First-principles data

## CoRuCu2Al8 (space group I4/mmm)
DFT-PBEsol results
electronic density of states near the Fermi level (within about 0.4 eV): 0.507 states/eV per atom
formation energy referenced to the P4/mmm phases of RuCuAl₄ and CoCuAl₄: 5.132 meV atom⁻¹

## hexagonal TaMoSe₄ (space group P6̄m2), W dopant on a Ta site, 1 in 4
revTPSS results
remark: doubtful
electronic density of states near the Fermi level (within about 0.4 eV): 0.300 states/eV per atom

## trigonal TiWCu (space group P3m1), neutral Cu antisite on the W site, 27-atom cell
DFT-PBE results
electronic density of states near the Fermi level (within about 0.4 eV): 1.116 states/eV per atom

## monoclinic Hf₆CN₃ (space group Pm)
DFT-PBE results
electronic density of states near the Fermi level (within about 0.4 eV): 0.435 states/eV per atom

## MgCd2Co3O6 (space group Cm)
DFT-PBEsol results
electronic density of states near the Fermi level (within about 0.4 eV): 0.536 states/eV per atom
spin polarisation in the vicinity of the Fermi level: -85.77 %
highest spin magnetic moment among all atomic sites: 2.535 Bohr magnetons

## monoclinic AlInGaTe₂S₂ (space group Pm)
DFT-PBE results
electronic density of states near the Fermi level (within about 0.4 eV): 0.258 states/eV per atom

## rhombohedral SnSi₃CGe₃ (space group R3m), neutral Ge vacancy (site 3 of 3), 32-atom cell
DFT-r2SCAN results
electronic density of states near the Fermi level (within about 0.4 eV): 0.080 states/eV per atom

## ε-triiron nitride, C dopant on a N site, 1 in 6
DFT-PBEsol results
electronic density of states near the Fermi level (within about 0.4 eV): 0.911 states/eV per atom
spin polarisation in the vicinity of the Fermi level: -33.50 %
net spin magnetization integrated over the cell: 34.45 Bohr magnetons
highest spin magnetic moment among all atomic sites: 1.962 Bohr magnetons

## Pb₃SiC₂, neutral Pb antisite on the Si site in a sheet, 24-atom cell
DFT-PBEsol results
electronic density of states near the Fermi level (within about 0.4 eV): 0.298 states/eV per atom

## monoclinic FePtNi (space group Cm), neutral Ni vacancy (next to 3 Fe, 3 Ni and 6 Pt), 36-atom cell
DFT-r2SCAN results
electronic density of states near the Fermi level (within about 0.4 eV): 0.753 states/eV per atom
spin polarisation in the vicinity of the Fermi level: -59.91 %
net spin magnetization integrated over the cell: 50.8 Bohr magnetons
highest spin magnetic moment among all atomic sites: 3.267 Bohr magnetons

## Na2MnCoAs2 (space group P-4m2), neutral Mn vacancy, 24-atom cell
optB88-vdW results
remark: doubtful
electronic density of states near the Fermi level (within about 0.4 eV): 0.535 states/eV per atom
spin polarisation in the vicinity of the Fermi level: 2.87 %
net spin magnetization integrated over the cell: 2.216 Bohr magnetons
highest spin magnetic moment among all atomic sites: 2.317 Bohr magnetons

## hexagonal Zr₅SiSb₃ (space group P6₃/mcm), Sn dopant on a Sb site, 8.33% Sn
DFT (LDA) results
electronic density of states near the Fermi level (within about 0.4 eV): 0.448 states/eV per atom

## hexagonal MoPt (space group P6̄m2), neutral Mo antisite on the Pt site, under -1% of biaxial strain in the (0001) plane, 36-atom cell
DFT-PBEsol results
electronic density of states near the Fermi level (within about 0.4 eV): 0.800 states/eV per atom

## Sn7Si (space group P-43m), P substituting for Si, 1 in 4
DFT-PBEsol results
electronic density of states near the Fermi level (within about 0.4 eV): 0.137 states/eV per atom

## fcc silver
DFT-r2SCAN results
electronic density of states near the Fermi level (within about 0.4 eV): 0.264 states/eV per atom

## rock-salt ZrN (space group Fm-3m)
DFT-PBE results
electronic density of states near the Fermi level (within about 0.4 eV): 0.327 states/eV per atom